## amorphous InGaZnO4 of low density (4.75 g/cm³), Zn atom (bonded to 4 O at 1.91 to 1.99 Å), defect-free, quenched sample 6
r2SCAN with semicore states results
remark: such values missed their lab check; a learned potential made the glass; the sign means little, as η is near 1
⁶⁷Zn quadrupole coupling constant (C_Q): 20.3 MHz